First-principles data

DFT (PBEsol) predicts that stannite-type ZnCu₂SiTe₄ (biaxial ε_∥ = -3%, (110) plane) has an energy difference ΔE with respect to the unstrained lattice of 16.04 meV atom⁻¹ and an avg. in-plane stress (+ = tension) of -3.271 GPa. PET-MAD-S 1.6 (machine-learned potential) predicts that Ir₃ZrY₂ [P4/mmm, no. 123] (biaxial ε_∥ = -1%, (001) plane) has an energy difference ΔE with respect to the unstrained lattice of 1.970 meV atom⁻¹ and an avg. in-plane stress (+ = tension) of -1.676 GPa. PET-OMat-S (machine-learned potential) predicts that Sr2Cu2Al [R-3m] (+1.2% biaxial strain in the (0001) plane) has an energy difference ΔE with respect to the unstrained lattice of 2.890 meV atom⁻¹ and an avg. in-plane stress (+ = tension) of 1.203 GPa. DFT (PBEsol) gives KLaSn2O6 [I-42m] (+1% biaxial strain in the (001) plane) an energy difference ΔE with respect to the unstrained lattice of 2.000 meV atom⁻¹ and an avg. in-plane stress (+ = tension) of 2.626 GPa. PET-OMat-S (machine-learned potential) gives ScTa6Nb2 [P-3m1] (-1% uniaxial strain along [11-20]) an energy difference ΔE with respect to the unstrained lattice of 0.606 meV atom⁻¹ and a uniaxial stress (tension positive) of -1.035 GPa. PET-MAD-S 1.6 (machine-learned potential) gives LiAgIn2Se4 [I-4] (-1% biaxial strain in the (100) plane) an energy difference ΔE with respect to the unstrained lattice of 0.652 meV atom⁻¹ and an avg. in-plane stress (+ = tension) of -0.378 GPa. BEEF-vdW predicts that Al₄Hf₂Y [I4/mmm, no. 139] (biaxial ε_∥ = -1.6%, (001) plane) has an energy difference ΔE with respect to the unstrained lattice of 6.795 meV atom⁻¹ and an avg. in-plane stress (+ = tension) of -3.276 GPa. MACE-MPA-0 (machine-learned potential) predicts that BiScO₄ [Cmmm, no. 65] (biaxial ε_∥ = -0.5%, (010) plane) has an energy difference ΔE with respect to the unstrained lattice of 0.773 meV atom⁻¹ and an avg. in-plane stress (+ = tension) of -1.869 GPa. EAM (force field) gives CuCo₄Ta [F-43m, no. 216] (biaxial ε_∥ = +1.5%, (001) plane) an energy difference ΔE with respect to the unstrained lattice of 3.446 meV atom⁻¹ and an avg. in-plane stress (+ = tension) of 2.914 GPa. PET-MAD-S 1.6 (machine-learned potential) gives Cs2PtI6 [Fm-3m] (+0.75% biaxial strain in the (111) plane) an energy difference ΔE with respect to the unstrained lattice of 0.290 meV atom⁻¹ and an avg. in-plane stress (+ = tension) of 0.146 GPa. PET-OMAD-S (machine-learned potential) gives orthorhombic CrB ([001]–[010] shear strain: +4.5%) an energy difference ΔE with respect to the unstrained lattice of 10.39 meV atom⁻¹ and a σ_shear of 9.048 GPa. r2SCAN meta-GGA gives Hf3ZrNi4Ga2Sb2 [C2] (+1.2% uniaxial strain along [001]) an energy difference ΔE with respect to the unstrained lattice of 1.655 meV atom⁻¹ and a uniaxial stress (tension positive) of 2.550 GPa. DFT (PBEsol) gives double perovskite La₂MgGeO₆ (biaxial ε_∥ = -1%, (0001) plane) an energy difference ΔE with respect to the unstrained lattice of 2.732 meV atom⁻¹ and an avg. in-plane stress (+ = tension) of -3.499 GPa. PET-OMAD-S (machine-learned potential) predicts that Zn₅Au₂Y [Immm, no. 71] (biaxial ε_∥ = +0.75%, (001) plane) has an energy difference ΔE with respect to the unstrained lattice of 0.679 meV atom⁻¹ and an avg. in-plane stress (+ = tension) of 0.847 GPa. MEAM (force field) gives Ni₅CoFe₂ [Pmmm, no. 47] (+2.4% [001] uniaxial strain, lateral dimensions fixed) an energy difference ΔE with respect to the unstrained lattice of 5.529 meV atom⁻¹ and a uniaxial stress (tension positive) of 6.430 GPa. CHGNet 0.3.0 (machine-learned potential) predicts that MoW₂ [Cmcm, no. 63] (biaxial ε_∥ = +0.8%, (001) plane) has an energy difference ΔE with respect to the unstrained lattice of 1.518 meV atom⁻¹ and an avg. in-plane stress (+ = tension) of 1.906 GPa. DFT (PBEsol) gives vacancy-ordered double perovskite Cs₂TeBr₆ (ε_[001] = +0.75%, uniaxial) an energy difference ΔE with respect to the unstrained lattice of 0.052 meV atom⁻¹ and a uniaxial stress (tension positive) of 0.095 GPa. r2SCAN meta-GGA predicts that SnZnCl₆ [R-3, no. 148] ((0001)-plane biaxial strain: +3%, cell clamped out of plane) has an energy difference ΔE with respect to the unstrained lattice of 6.204 meV atom⁻¹ and an avg. in-plane stress (+ = tension) of 1.562 GPa. rVV10 predicts that OsO₂F₄ [P6₁, no. 169] (biaxial ε_∥ = +1.5%, (0001) plane) has an energy difference ΔE with respect to the unstrained lattice of 0.727 meV atom⁻¹ and an avg. in-plane stress (+ = tension) of 0.526 GPa. BEEF-vdW gives Fe5Al3 [Cmmm] (+0.75% uniaxial strain along [001]) (remark: doubtful) an energy difference ΔE with respect to the unstrained lattice of 0.114 meV atom⁻¹ and a uniaxial stress (tension positive) of -0.709 GPa. EAM (force field) gives Pd₄MoW [P4/mmm, no. 123] ([001]–[110] shear strain: +3%) an energy difference ΔE with respect to the unstrained lattice of 2.261 meV atom⁻¹ and a σ_shear of 1.527 GPa. SevenNet-l3i5 (machine-learned potential) predicts that Ga₂S₂Te [I4₁md, no. 109] (+1% [100] uniaxial strain, lateral dimensions fixed) has an energy difference ΔE with respect to the unstrained lattice of 0.395 meV atom⁻¹ and a uniaxial stress (tension positive) of 0.459 GPa. r2SCAN+D3(BJ) predicts that YBrClI [P-1, no. 2] (ε_[010] = -0.5%, uniaxial) has an energy difference ΔE with respect to the unstrained lattice of 0.124 meV atom⁻¹ and a uniaxial stress (tension positive) of -0.272 GPa. PET-OMAD-S (machine-learned potential) gives ZnMgLi₂Na₂Te₄ [Cm, no. 8] (ε_[010] = +1.2%, uniaxial) an energy difference ΔE with respect to the unstrained lattice of 0.443 meV atom⁻¹ and a uniaxial stress (tension positive) of 0.460 GPa. SevenNet-0 (machine-learned potential) gives Cr₂SrKRbO₈ [R3m, no. 160] (biaxial ε_∥ = +3%, (0001) plane) an energy difference ΔE with respect to the unstrained lattice of 5.209 meV atom⁻¹ and an avg. in-plane stress (+ = tension) of 1.642 GPa. r2SCAN+rVV10 gives Pt₂HfSe₅Te [P3m1, no. 156] (biaxial ε_∥ = -1.5%, (0001) plane) an energy difference ΔE with respect to the unstrained lattice of 5.275 meV atom⁻¹ and an avg. in-plane stress (+ = tension) of -2.337 GPa. EAM (force field) predicts that NiCo₅Fe₂ [I4/mmm, no. 139] (ε_[001] = -1%, uniaxial) has an energy difference ΔE with respect to the unstrained lattice of 0.103 meV atom⁻¹ and a uniaxial stress (tension positive) of -0.483 GPa. PET-OMAD-S (machine-learned potential) predicts that monoclinic BaBiO3 [C2/m] (+3% biaxial strain in the (001) plane) has an energy difference ΔE with respect to the unstrained lattice of 14.00 meV atom⁻¹ and an avg. in-plane stress (+ = tension) of 4.563 GPa. r2SCAN meta-GGA predicts that HgBa₂As₂ [Cmc2₁, no. 36] (biaxial ε_∥ = -0.8%, (001) plane) has an energy difference ΔE with respect to the unstrained lattice of 0.939 meV atom⁻¹ and an avg. in-plane stress (+ = tension) of -0.520 GPa. PET-OMAD-S (machine-learned potential) gives Zr₅HfC₆ [C2/m, no. 12] (biaxial ε_∥ = +0.75%, (100) plane) an energy difference ΔE with respect to the unstrained lattice of 1.677 meV atom⁻¹ and an avg. in-plane stress (+ = tension) of 2.991 GPa. r2SCAN+D3(BJ) predicts that In₂B₃N₄As [Imm2, no. 44] (biaxial ε_∥ = +3%, (001) plane) has an energy difference ΔE with respect to the unstrained lattice of 20.39 meV atom⁻¹ and an avg. in-plane stress (+ = tension) of 9.436 GPa. rev-vdW-DF2 predicts that BiSbP₂Te₆ [Cm, no. 8] (biaxial ε_∥ = -3%, (100) plane) has an energy difference ΔE with respect to the unstrained lattice of 11.68 meV atom⁻¹ and an avg. in-plane stress (+ = tension) of -2.093 GPa.